{"formula": "Ce-substituted Hf0.5Zr0.5O2 (monoclinic, P21/c) with a Ce cation fraction of 6.25%", "case": "in-plane cell vectors of the polar phase's (111) plane scaled by +3% biaxial strain, own orientation of lowest energy, one special quasi-random Hf15Zr15Ce2O64 cell", "xc": "r2SCAN+rVV10", "ECN(Ce)": 6.6, "average bond length of Ce [Å]": 2.256, "ECN(Hf)": 6.7, "average bond length of Hf [Å]": 2.134, "ECN(Zr)": 6.7, "average bond length of Zr [Å]": 2.147}
{"formula": "tetragonal ZrO2 (P42/nmc) with Ce on 6.25% of cation sites in a layer-by-layer filling of adjacent cation planes normal to the polar phase's b axis", "case": "Zr30Ce2O64 periodic cell, no epitaxial constraint, relaxed lattice", "xc": "r2SCAN+rVV10", "ECN(Ce)": 7.7, "average bond length of Ce [Å]": 2.293, "ECN(Zr)": 6.7, "average bond length of Zr [Å]": 2.158, "ECN(O)": 3.4, "average bond length of O [Å]": 2.166}